Calculated properties

Within PBEsol+D3(BJ), COSe (space group #160) is found to have a volume per atom of 20.6 Å³ per atom.
NaAs₃O₄Br₂ (space group #38) was studied in DFT (LDA), where its volume per atom equals 15.1 Å³ per atom.